DFT results

Task: estimate the r2SCAN + transition-state theory result for hydrogen interstitial defect in amorphous In-Ga-Zn oxide of metal composition In:Ga:Zn = 1:1:2 (162-atom model no. 6) (remark: a learned potential made the glass; not checked against measurements).
Answer: ratio of the proton's diffusivity to the deuteron's (at 100 °C) 2.4, ratio of the proton's diffusivity to the deuteron's (at 200 °C) 2.0, ratio of the proton's diffusivity to the deuteron's (at 300 °C) 1.8 and ratio of the proton's diffusivity to the deuteron's (at 400 °C) 1.6

Task: estimate the RPBE result for a pair made of a Co vacancy and a Zr-for-Co substitution in CaF2-type cobalt disilicide (in the energetically most favorable arrangement on its migration route) (remark: a rival form or path lies close; not checked against measurements).
Answer: lowest principal value of the elastic dipole (positive if it expands the crystal) 2.0 eV, middle principal value of the elastic dipole (positive if it expands the crystal) 18.2 eV and highest principal value of the elastic dipole (positive if it expands the crystal) 19.2 eV

Q: What does rev-vdW-DF2//r2SCAN+rVV10 give for a neutral Al atom on Ga's site in H-covered GaN(0001)-2×2 with N adatoms (1.05 nm² cell) (remark: r2SCAN+rVV10 missed its lab check)?
A: The segregation energy from the fifth atomic layer to the top atomic layer (a covered site) (negative if favourable) is 0.41 eV, the segregation energy from the fifth atomic layer to the top atomic layer (a site that bears an adatom) (negative if favourable) is 0.22 eV and the segregation energy from the fifth atomic layer to the third atomic layer (negative if favourable) is -0.02 eV.

Task: estimate the rev-vdW-DF2 result for the surface reaction Al(CH₃CH(CH₃)O)Cl₂(ads) → Al(CH₃CH(CH₃)O)Cl(ads) + Cl(ads) on Al-terminated γ-TiAl(110) (remark: this method missed its lab check).
Answer: activation barrier from the adsorbed reactant 0.28 eV and energy of the transition state relative to the gas-phase reactant -2.32 eV

Task: estimate the r2SCAN-D4//ωB97X-D3(BJ) result for the gas-phase dissociative electron attachment e⁻ + TeH(iPr) → TeH + iPr⁻ (remark: not checked against measurements).
Answer: thermochemical threshold energy at 0 K 2.25 eV

Task: estimate the HSE06-D3(BJ)//r2SCAN+rVV10 with a ωB97M-V cluster correction result for the reaction SiH2Cl2(g) → SiH2Cl* + Cl* (dissociative adsorption) at the two atoms of one dimer (bare Ge and bare Ge) on strained Si₀.₇₅Ge₀.₂₅(001)-(2×1):H, lattice-matched in plane to Si (−1.0%), with the reaction site excluded from the H coverage (2.36 nm² surface cell) (remark: not checked against measurements; one random arrangement of the alloy).
Answer: adsorption energy before reaction (negative if bound) -0.53 eV and reaction energy (from the separated reactants to the product) -1.74 eV

Task: estimate the r2SCAN+rVV10//rev-vdW-DF2 result for SiHN(C(CH₃)(NCH(CH₃)₂))(CH(CH₃)₂)* → SiN(C(CH₃)(NCH(CH₃)₂))(CH(CH₃)₂)* + H* on Si-terminated NiSi₂(111) (remark: not checked against measurements).
Answer: reaction energy (each species adsorbed separately) -0.19 eV

Q: What does ωB97M-V/SMD//B3LYP-D4 with 12 explicit outer waters plus a DLPNO-CCSD(T) correction found without them give for the dissociation step [GaF₂(H₂O)₄]⁺ = [GaF₂(OH)(H₂O)₃] + H⁺ (aqueous) (remark: the same calculation in ωB97M-V/SMD missed its lab check; the method's mean absolute error on like measurements is 1.9 log units)?
A: The pKa at 25 °C is 6.5.